Computed values

Within r²SCAN+rVV10, BaGa2Br8 (P2/c) is found to have a n(Ba 5p) per atom summed over filled states of 6.0, an occupied Ba 5p band centre relative to the VBM of -11.37 eV, a n(Ga 4s) per atom summed over filled states of 0.9, an occupied Ga 4s band centre relative to the VBM of -6.99 eV, a n(Ga 4p) per atom summed over filled states of 1.6 and a n(Br 4p) per atom summed over filled states of 5.4.

LaAg4Ga8 (I4/mmm) was studied in r2SCAN, where its n(Ga 4s) per atom summed over filled states equals 1.2, its occupied Ga 4s band centre relative to EF equals -6.17 eV, its n(Ga 4p) per atom summed over filled states equals 2.1 and its occupied Ga 4p band centre relative to EF equals -3.82 eV.